Relaxed structures from a DFT study of Re on Si's site at the perfect 60° dislocation in Si (Fd-3m)

They can include metastable forms and reference structures, such as a clean host or a free molecule. Learned potentials proposed many of the starting structures, and made any amorphous part.

The defect in the dipole's cell (ReSi575), relaxed in r2SCAN:
576
Lattice="18.2425 -18.9558 -1.0481 21.6862 18.9558 0.6063 0 0 15.3992" pbc="T T T"
Si 23.823 -0.404 -0.18
Si 25.962 0.442 -0.191
Si 17.627 -2.759 -0.063
Si 19.82 -16.202 0.007
Si 22.106 -15.402 0.02
Si 20.048 -6.722 0.049
Si 22.261 -5.926 0.048
Si 15.476 -3.595 0.004
Si 22.106 -3.56 -0.035
Si 24.316 -2.741 -0.014
Si 15.477 -15.435 0.062
Si 15.633 -13.083 0.132
Si 22.273 -13.034 0.07
Si 17.84 -12.252 0.086
Si 24.547 -12.27 0.11
Si 17.889 -9.891 0.104
Si 24.593 -9.875 0.107
Si 20.1 -9.086 0.08
Si 13.499 -6.832 0.143
Si 26.844 -6.65 0.121
Si 15.641 -5.949 0.083
Si 29.096 -3.307 0.14
Si 11.298 -3.176 0.141
Si 13.538 -9.15 0.172
Si 26.85 -9.076 0.166
Si 29.098 -5.76 0.186
Si 11.338 -9.881 0.341
Si 31.54 -2.637 0.349
Si 10.895 -0.928 0.329
Si 32.228 -0.327 0.444
Si 9.126 -6.141 0.479
Si 38.794 -0.43 0.51
Si 34.503 0.395 0.514
Si 6.911 -6.784 0.604
Si 9.144 -3.856 0.589
Si 34.943 2.73 0.725
Si 4.999 -2.736 0.755
Si 30.791 3.842 0.892
Si 33.021 6.769 0.876
Si 5.441 -0.405 0.967
Si 7.714 0.316 1.037
Si 1.143 0.41 0.971
Si 30.806 6.127 1.001
Si 8.404 2.624 1.132
Si 28.59 9.867 1.139
Si 29.044 0.914 1.152
Si 28.637 3.162 1.341
Si 10.845 3.293 1.341
Si 10.845 5.747 1.296
Si 26.43 6.819 1.337
Si 13.091 9.064 1.313
Si 26.389 9.138 1.309
Si 24.309 13.086 1.347
Si 17.678 5.926 1.432
Si 24.287 5.938 1.398
Si 13.098 6.637 1.359
Si 19.899 6.731 1.436
Re 19.839 9.077 1.402
Si 15.346 9.856 1.373
Si 22.032 9.885 1.368
Si 22.112 12.247 1.396
Si 15.394 12.25 1.371
Si 17.666 13.016 1.413
Si 24.47 15.43 1.419
Si 15.626 2.728 1.496
Si 22.309 2.745 1.546
Si 17.833 3.556 1.517
Si 24.459 3.585 1.478
Si 17.83 15.381 1.462
Si 20.117 16.183 1.474
Si 13.978 -0.454 1.673
Si 20.54 -0.411 1.727
Si 16.117 0.391 1.663
Si 22.718 0.405 1.736
Si 27.183 -0.296 1.757
Si 18.754 -15.401 1.943
Si 18.756 -3.567 1.878
Si 25.545 -3.5 1.943
Si 14.376 -2.805 1.922
Si 20.941 -2.759 1.868
Si 16.517 -16.24 1.967
Si 18.927 -13.04 2.001
Si 21.166 -12.239 1.995
Si 21.219 -9.87 2.005
Si 16.794 -9.098 2.034
Si 23.457 -9.081 2.022
Si 16.737 -6.744 2.009
Si 23.42 -6.701 1.984
Si 18.922 -5.927 1.965
Si 25.656 -5.885 2.022
Si 12.363 -3.906 2.045
Si 27.786 -2.609 2
Si 14.573 -12.263 2.064
Si 14.61 -9.926 2.093
Si 27.974 -9.921 2.111
Si 30.231 -6.622 2.136
Si 12.434 -6.188 2.12
Si 32.522 -5.885 2.242
Si 10.234 -9.162 2.303
Si 32.641 -3.498 2.282
Si 34.988 -2.764 2.346
Si 31.168 0.709 2.265
Si 10.228 -6.862 2.365
Si 35.499 -0.433 2.436
Si 8.127 -2.949 2.548
Si 37.769 0.378 2.453
Si 5.861 -5.964 2.551
Si 5.94 -3.637 2.65
Si 33.952 3.614 2.666
Si 10.848 -0.895 2.774
Si 31.748 2.935 2.759
Si 34.053 5.944 2.773
Si 2.19 -0.398 2.897
Si 4.477 0.407 2.934
Si 8.57 -0.666 2.957
Si 4.953 2.743 2.994
Si 29.712 6.828 2.975
Si 29.694 9.131 3.035
Si 7.299 3.466 3.059
Si 7.42 5.857 3.092
Si 27.545 6.05 3.244
Si 9.71 6.599 3.196
Si 11.962 9.9 3.22
Si 25.298 9.933 3.228
Si 12.152 2.627 3.321
Si 14.291 5.88 3.306
Si 16.522 6.694 3.344
Si 23.181 6.725 3.321
Si 16.478 9.071 3.312
Si 23.122 9.078 3.296
Si 18.726 9.849 3.311
Si 18.772 12.227 3.335
Si 25.34 12.26 3.257
Si 21.011 13.027 3.325
Si 25.557 2.795 3.422
Si 14.399 3.497 3.384
Si 27.644 3.725 3.372
Si 21.003 5.897 3.364
Si 21.191 15.383 3.389
Si 23.433 16.221 3.37
Si 12.692 0.308 3.501
Si 18.996 2.751 3.461
Si 21.187 3.547 3.462
Si 17.224 -0.421 3.63
Si 19.388 0.404 3.623
Si 23.927 -0.393 3.684
Si 26.094 0.487 3.685
Si 15.487 -3.6 3.848
Si 22.11 -3.554 3.814
Si 17.635 -2.765 3.793
Si 24.326 -2.74 3.838
Si 19.82 -16.198 3.859
Si 15.462 -15.434 3.898
Si 22.102 -15.395 3.869
Si 22.271 -13.029 3.919
Si 17.838 -12.253 3.933
Si 20.1 -9.085 3.927
Si 20.05 -6.719 3.895
Si 15.64 -5.955 3.939
Si 22.264 -5.922 3.896
Si 11.221 -2.996 3.853
Si 15.628 -13.079 3.97
Si 24.544 -12.266 3.957
Si 17.888 -9.891 3.952
Si 24.592 -9.874 3.955
Si 26.848 -9.077 4.015
Si 13.511 -6.872 4.047
Si 26.84 -6.652 3.97
Si 29.091 -5.764 4.03
Si 29.081 -3.314 3.981
Si 13.542 -9.183 4.051
Si 11.335 -9.905 4.196
Si 31.506 -2.643 4.187
Si 32.058 -0.306 4.206
Si 9.136 -6.095 4.317
Si 34.402 0.407 4.323
Si 6.922 -6.756 4.445
Si 9.137 -3.797 4.414
Si 38.805 -0.433 4.365
Si 5.016 -2.747 4.621
Si 34.919 2.732 4.559
Si 33.011 6.743 4.734
Si 1.132 0.417 4.816
Si 30.799 3.783 4.767
Si 5.536 -0.422 4.857
Si 30.797 6.081 4.863
Si 7.88 0.291 4.974
Si 8.434 2.627 4.993
Si 28.598 9.891 4.983
Si 26.421 6.858 5.133
Si 26.391 9.17 5.128
Si 10.858 3.299 5.199
Si 10.848 5.75 5.15
Si 24.291 5.943 5.238
Si 13.098 6.637 5.21
Si 13.083 9.062 5.168
Si 15.336 9.857 5.225
Si 22.044 9.875 5.227
Si 15.395 12.249 5.223
Si 22.094 12.236 5.243
Si 24.304 13.062 5.208
Si 15.615 2.729 5.342
Si 28.715 2.981 5.327
Si 24.45 3.588 5.334
Si 17.677 5.913 5.282
Si 19.891 6.707 5.281
Si 19.834 9.072 5.254
Si 17.667 13.02 5.262
Si 17.833 15.383 5.315
Si 24.474 15.417 5.281
Si 20.118 16.182 5.321
Si 22.306 2.739 5.394
Si 17.832 3.545 5.365
Si 13.846 -0.499 5.496
Si 16.013 0.38 5.497
Si 20.553 -0.414 5.557
Si 22.721 0.402 5.558
Si 18.761 -3.57 5.731
Si 20.945 -2.761 5.718
Si 27.246 -0.322 5.68
Si 16.502 -16.235 5.81
Si 18.746 -15.404 5.792
Si 21.163 -12.242 5.846
Si 23.416 -6.705 5.835
Si 18.93 -5.929 5.816
Si 12.291 -3.737 5.808
Si 25.541 -3.51 5.796
Si 14.379 -2.808 5.76
Si 18.922 -13.043 5.851
Si 14.591 -12.276 5.92
Si 21.215 -9.873 5.855
Si 16.8 -9.096 5.884
Si 23.453 -9.086 5.871
Si 16.746 -6.741 5.86
Si 12.387 -6.062 5.936
Si 25.652 -5.893 5.874
Si 27.788 -2.64 5.859
Si 14.628 -9.95 5.953
Si 27.971 -9.917 5.961
Si 30.229 -6.614 5.984
Si 10.239 -9.144 6.143
Si 32.52 -5.873 6.087
Si 32.639 -3.481 6.122
Si 10.221 -6.842 6.205
Si 34.985 -2.755 6.19
Si 35.459 -0.418 6.247
Si 31.368 0.652 6.222
Si 37.748 0.383 6.284
Si 5.88 -5.959 6.406
Si 8.188 -2.949 6.421
Si 29.09 0.881 6.406
Si 5.984 -3.628 6.514
Si 33.995 3.623 6.53
Si 31.809 2.935 6.633
Si 34.07 5.949 6.628
Si 2.169 -0.395 6.728
Si 4.438 0.417 6.745
Si 4.951 2.748 6.835
Si 29.705 6.849 6.814
Si 8.77 -0.724 6.915
Si 7.298 3.481 6.899
Si 7.418 5.867 6.937
Si 29.7 9.148 6.876
Si 9.707 6.605 7.045
Si 27.574 3.892 7.136
Si 27.499 6.174 7.06
Si 23.137 9.086 7.143
Si 11.958 9.906 7.072
Si 25.323 9.909 7.086
Si 25.36 12.247 7.114
Si 12.154 2.596 7.18
Si 14.396 3.487 7.237
Si 14.284 5.872 7.157
Si 21.011 5.915 7.211
Si 16.52 6.687 7.194
Si 23.196 6.73 7.169
Si 16.479 9.068 7.156
Si 18.72 9.851 7.179
Si 18.768 12.221 7.184
Si 21.008 13.022 7.178
Si 21.182 15.383 7.237
Si 23.419 16.222 7.213
Si 18.999 2.749 7.312
Si 25.56 2.791 7.259
Si 21.186 3.554 7.304
Si 17.223 -0.416 7.445
Si 12.755 0.282 7.424
Si 23.825 -0.41 7.522
Si 19.401 0.401 7.454
Si 25.962 0.441 7.51
Si 17.628 -2.759 7.636
Si 19.819 -16.202 7.707
Si 22.105 -15.403 7.72
Si 20.048 -6.722 7.748
Si 22.261 -5.926 7.747
Si 15.477 -3.595 7.703
Si 22.106 -3.561 7.665
Si 24.317 -2.744 7.687
Si 15.477 -15.434 7.762
Si 15.633 -13.082 7.832
Si 22.271 -13.034 7.769
Si 17.84 -12.251 7.786
Si 24.545 -12.271 7.81
Si 17.888 -9.891 7.804
Si 24.59 -9.876 7.806
Si 20.1 -9.086 7.779
Si 13.499 -6.832 7.842
Si 26.843 -6.65 7.82
Si 15.642 -5.949 7.783
Si 29.095 -3.306 7.84
Si 11.299 -3.175 7.84
Si 13.54 -9.15 7.871
Si 26.845 -9.076 7.865
Si 29.097 -5.76 7.885
Si 11.341 -9.881 8.039
Si 31.538 -2.636 8.049
Si 10.894 -0.927 8.028
Si 32.228 -0.326 8.144
Si 9.127 -6.14 8.179
Si 38.793 -0.427 8.21
Si 34.501 0.398 8.214
Si 6.912 -6.783 8.303
Si 9.145 -3.855 8.289
Si 34.943 2.733 8.425
Si 4.992 -2.746 8.455
Si 30.792 3.841 8.591
Si 33.023 6.77 8.576
Si 5.435 -0.41 8.667
Si 7.71 0.312 8.736
Si 1.143 0.409 8.671
Si 30.808 6.126 8.7
Si 8.401 2.621 8.832
Si 28.596 9.867 8.838
Si 29.045 0.913 8.852
Si 28.638 3.161 9.041
Si 10.844 3.292 9.041
Si 10.842 5.745 8.995
Si 26.435 6.818 9.037
Si 13.086 9.061 9.013
Si 26.396 9.137 9.008
Si 24.3 13.066 9.048
Si 17.678 5.915 9.133
Si 24.291 5.938 9.097
Si 13.095 6.635 9.059
Si 19.892 6.708 9.132
Si 19.833 9.072 9.102
Si 15.345 9.859 9.073
Si 22.046 9.873 9.076
Si 22.093 12.235 9.095
Si 15.391 12.255 9.07
Si 17.667 13.016 9.112
Si 24.458 15.418 9.119
Si 15.625 2.729 9.195
Si 22.311 2.745 9.245
Si 17.835 3.549 9.216
Si 24.462 3.584 9.178
Si 17.831 15.386 9.161
Si 20.118 16.184 9.174
Si 13.978 -0.454 9.372
Si 20.54 -0.412 9.427
Si 16.117 0.391 9.362
Si 22.72 0.403 9.436
Si 27.185 -0.297 9.457
Si 18.753 -15.401 9.643
Si 18.756 -3.566 9.578
Si 25.546 -3.503 9.643
Si 14.377 -2.804 9.622
Si 20.942 -2.76 9.568
Si 16.517 -16.239 9.666
Si 18.927 -13.04 9.7
Si 21.166 -12.239 9.695
Si 21.218 -9.87 9.705
Si 16.795 -9.097 9.734
Si 23.455 -9.081 9.722
Si 16.737 -6.743 9.709
Si 23.42 -6.701 9.684
Si 18.923 -5.928 9.665
Si 25.656 -5.886 9.722
Si 12.364 -3.905 9.745
Si 27.786 -2.61 9.7
Si 14.573 -12.262 9.764
Si 14.61 -9.925 9.793
Si 27.969 -9.922 9.807
Si 30.229 -6.621 9.834
Si 12.436 -6.187 9.819
Si 32.521 -5.883 9.944
Si 10.238 -9.162 10.001
Si 32.64 -3.497 9.981
Si 34.987 -2.762 10.045
Si 31.168 0.709 9.965
Si 10.23 -6.862 10.065
Si 35.499 -0.431 10.134
Si 8.127 -2.949 10.247
Si 37.768 0.379 10.153
Si 5.863 -5.963 10.251
Si 5.94 -3.637 10.35
Si 33.952 3.615 10.366
Si 10.848 -0.894 10.473
Si 31.748 2.935 10.459
Si 34.053 5.944 10.473
Si 2.189 -0.399 10.597
Si 4.477 0.405 10.635
Si 8.57 -0.667 10.657
Si 4.952 2.743 10.693
Si 29.714 6.828 10.674
Si 29.7 9.131 10.734
Si 7.298 3.466 10.758
Si 7.419 5.857 10.791
Si 27.548 6.049 10.944
Si 9.707 6.599 10.896
Si 11.955 9.901 10.916
Si 25.306 9.934 10.926
Si 12.152 2.627 11.021
Si 14.287 5.88 11.006
Si 16.523 6.692 11.047
Si 23.188 6.728 11.022
Si 16.481 9.073 11.009
Si 23.131 9.084 10.999
Si 18.724 9.853 11.025
Si 18.772 12.223 11.038
Si 25.343 12.261 10.961
Si 21.013 13.024 11.033
Si 25.559 2.795 11.121
Si 14.399 3.497 11.085
Si 21.181 3.558 11.15
Si 27.647 3.724 11.072
Si 21.003 5.917 11.068
Si 21.19 15.386 11.09
Si 23.433 16.218 11.072
Si 12.692 0.309 11.201
Si 18.995 2.75 11.165
Si 17.223 -0.42 11.33
Si 19.389 0.402 11.324
Si 23.928 -0.395 11.382
Si 26.095 0.486 11.384
Si 15.487 -3.6 11.548
Si 22.11 -3.554 11.514
Si 17.635 -2.764 11.493
Si 24.328 -2.742 11.537
Si 19.82 -16.198 11.558
Si 15.462 -15.434 11.598
Si 22.102 -15.395 11.569
Si 22.271 -13.029 11.618
Si 17.838 -12.253 11.633
Si 20.1 -9.085 11.628
Si 20.05 -6.719 11.595
Si 15.64 -5.955 11.638
Si 22.264 -5.922 11.595
Si 11.222 -2.995 11.553
Si 15.628 -13.079 11.671
Si 24.544 -12.267 11.657
Si 17.888 -9.891 11.653
Si 24.592 -9.874 11.655
Si 26.848 -9.077 11.715
Si 13.511 -6.872 11.747
Si 26.84 -6.653 11.67
Si 29.091 -5.765 11.731
Si 29.081 -3.315 11.681
Si 13.542 -9.182 11.751
Si 11.336 -9.905 11.896
Si 31.506 -2.643 11.888
Si 32.058 -0.306 11.906
Si 9.137 -6.095 12.016
Si 34.402 0.407 12.023
Si 6.923 -6.756 12.145
Si 9.138 -3.797 12.113
Si 38.805 -0.433 12.065
Si 5.016 -2.747 12.322
Si 34.919 2.732 12.258
Si 33.011 6.743 12.434
Si 1.132 0.417 12.516
Si 30.799 3.783 12.467
Si 5.536 -0.422 12.558
Si 30.797 6.081 12.563
Si 7.88 0.291 12.674
Si 8.434 2.627 12.692
Si 28.603 9.891 12.679
Si 10.848 5.75 12.849
Si 26.422 6.859 12.832
Si 26.398 9.17 12.826
Si 10.858 3.299 12.899
Si 24.292 5.944 12.946
Si 13.097 6.637 12.911
Si 13.079 9.062 12.858
Si 15.33 9.856 12.92
Si 22.046 9.874 12.931
Si 15.394 12.249 12.923
Si 24.305 13.062 12.91
Si 15.615 2.729 13.044
Si 28.715 2.982 13.027
Si 24.451 3.588 13.031
Si 17.675 5.914 12.988
Si 19.89 6.708 12.988
Si 19.834 9.072 12.955
Si 22.095 12.235 12.952
Si 17.669 13.015 12.967
Si 17.834 15.38 13.01
Si 24.474 15.418 12.984
Si 20.118 16.182 13.024
Si 22.305 2.745 13.086
Si 17.831 3.546 13.069
Si 13.846 -0.499 13.196
Si 16.013 0.38 13.198
Si 22.72 0.405 13.249
Si 20.552 -0.412 13.259
Si 18.76 -3.57 13.431
Si 20.945 -2.76 13.418
Si 27.246 -0.322 13.38
Si 16.503 -16.236 13.509
Si 18.746 -15.404 13.492
Si 21.163 -12.242 13.546
Si 23.417 -6.705 13.535
Si 18.93 -5.929 13.516
Si 12.291 -3.737 13.508
Si 25.542 -3.51 13.496
Si 14.378 -2.808 13.46
Si 18.923 -13.043 13.55
Si 14.591 -12.276 13.62
Si 21.216 -9.873 13.555
Si 16.8 -9.096 13.585
Si 23.455 -9.086 13.572
Si 16.746 -6.74 13.56
Si 12.386 -6.062 13.635
Si 25.652 -5.893 13.575
Si 27.789 -2.641 13.559
Si 14.628 -9.95 13.653
Si 27.974 -9.917 13.659
Si 30.23 -6.615 13.683
Si 10.237 -9.144 13.843
Si 32.521 -5.875 13.789
Si 32.64 -3.483 13.822
Si 10.22 -6.842 13.905
Si 34.987 -2.758 13.888
Si 35.46 -0.421 13.945
Si 31.368 0.652 13.923
Si 37.749 0.382 13.984
Si 5.88 -5.958 14.105
Si 8.188 -2.948 14.12
Si 29.09 0.881 14.106
Si 5.986 -3.628 14.213
Si 33.995 3.622 14.23
Si 31.809 2.934 14.333
Si 34.07 5.948 14.329
Si 2.17 -0.394 14.428
Si 4.438 0.419 14.445
Si 4.952 2.749 14.535
Si 29.703 6.849 14.514
Si 8.772 -0.723 14.614
Si 7.299 3.481 14.599
Si 7.419 5.868 14.637
Si 29.698 9.149 14.576
Si 9.709 6.606 14.745
Si 27.572 3.893 14.835
Si 27.497 6.175 14.761
Si 16.47 9.069 14.847
Si 23.144 9.082 14.845
Si 11.962 9.905 14.769
Si 25.327 9.91 14.779
Si 25.361 12.248 14.817
Si 12.155 2.595 14.88
Si 14.395 3.487 14.938
Si 14.287 5.873 14.857
Si 21.011 5.908 14.915
Si 16.516 6.692 14.897
Si 23.193 6.73 14.871
Si 18.717 9.839 14.893
Si 18.773 12.22 14.891
Si 21.008 13.023 14.885
Si 21.183 15.38 14.938
Si 23.418 16.225 14.915
Si 19 2.753 15.015
Si 25.559 2.792 14.959
Si 21.189 3.551 14.997
Si 17.223 -0.416 15.145
Si 12.755 0.282 15.124
Si 19.4 0.404 15.154
